Task: estimate the LAK on r²SCAN geometries result for an O atom (bonded to 2 Ga and 1 Zn; 3.23 Å from the defect) at interstitial H (charge -1; as H on metal; nearest metals Ga at 1.6 Å, Zn at 2.3 Å, Zn at 2.5 Å, In at 3.1 Å and Ga at 3.1 Å) in melt-quenched amorphous InGaZnO4 (quench rate 270 K/ps) (remark: such values missed their lab check; a learned potential made the glass; usually not the lowest form at this charge).
Answer: C_Q (e²qQ/h) of ¹⁷O 5.29 MHz

Q: What does r2SCAN meta-GGA give for an O atom (bonded to 3 In and 1 Ga at 1.97 to 2.18 Å) in a-InGaZnO (In:Ga:Zn = 3:1:2) (defect-free, melt-quenched sample 6) (remark: such values missed their lab check; a learned potential made the glass)?
A: The C_Q (e²qQ/h) of ¹⁷O is -1.40 MHz and the asymmetry ηQ of the quadrupole coupling tensor is 0.37.

Q: What does LAK on r²SCAN geometries give for an O atom (bonded to 3 In and 1 Zn; 3.62 Å from the defect) at an O vacancy holding two H (charge +2; as one H on metal and a hydroxyl; the missing O was bonded to 2 In and 2 Zn; nearest metals In at 2.0 Å, Zn at 2.2 Å, In at 2.4 Å, Zn at 2.7 Å and Zn at 3.1 Å) in a-InGaZnO (In:Ga:Zn = 3:1:1) (remark: such values missed their lab check; a learned potential made the glass)?
A: The C_Q (e²qQ/h) of ¹⁷O is -1.86 MHz.

Task: estimate the LAK on r²SCAN geometries result for an O atom (bonded to 2 In and 1 Ga; 2.66 Å from the defect) at an O vacancy holding two H (charge 0; as two H on metals; the missing O was bonded to 2 In, 1 Ga and 1 Zn; nearest metals In at 1.6 Å, Ga at 1.8 Å, Zn at 2.7 Å, In at 3.3 Å and Ga at 3.8 Å) in a-InGaZnO (In:Ga:Zn = 1:3:2) (remark: such values missed their lab check; a learned potential made the glass; the structure isn't a minimum in HSE06; includes a lasting rearrangement of the glass).
Answer: C_Q (e²qQ/h) of ¹⁷O 4.84 MHz

Task: estimate the r2SCAN meta-GGA result for an O atom (of a hydroxyl; neighbours In at 2.24 Å (which has 6 O), In at 2.39 Å (5 O), In at 2.44 Å (6 O); H at 0.993 Å; 0.99 Å from the defect) at interstitial H (charge -1; as a hydroxyl; nearest metals In at 2.5 Å, In at 2.7 Å, Zn at 2.8 Å, Zn at 2.8 Å and In at 2.9 Å) in a-InGaZnO (In:Ga:Zn = 2:1:1) (remark: such values missed their lab check; a learned potential made the glass; the structure isn't a minimum in HSE06; metals trap two of the electrons, and in HSE06 such forms are almost never as stable as charge +1; includes a lasting rearrangement of the glass; the sign means little, as η is near 1).
Answer: C_Q (e²qQ/h) of ¹⁷O -5.10 MHz and asymmetry ηQ of the quadrupole coupling tensor 0.95

Q: What does r2SCAN meta-GGA give for an O atom (bonded to 1 In and 3 Zn; to 3 Zn without the defect; 3.23 Å from the defect) at interstitial H (charge -1; as a hydroxyl; nearest metals Zn at 2.3 Å, Zn at 2.4 Å, Zn at 2.8 Å, Zn at 2.8 Å and In at 2.8 Å) in a-InGaZnO (In:Ga:Zn = 5:1:6) (remark: such values missed their lab check; a learned potential made the glass; it may ionize in a larger cell; metals trap two of the electrons, and in HSE06 such forms are almost never as stable as charge +1; includes a lasting rearrangement of the glass)?
A: The C_Q (e²qQ/h) of ¹⁷O is -1.97 MHz and the asymmetry ηQ of the quadrupole coupling tensor is 0.25.

Q: What does LAK on r²SCAN geometries give for an O atom (bonded to 3 In and 1 Zn; 3.90 Å from the defect) at an O vacancy holding one H (charge +1; as H on metal; the missing O was bonded to 3 In and 1 Ga; nearest metals In at 2.2 Å, In at 2.2 Å, In at 2.3 Å, Ga at 2.4 Å and In at 3.1 Å) in a-InGaZnO (In:Ga:Zn = 4:1:1) (remark: such values missed their lab check; a learned potential made the glass)?
A: The C_Q (e²qQ/h) of ¹⁷O is 1.44 MHz.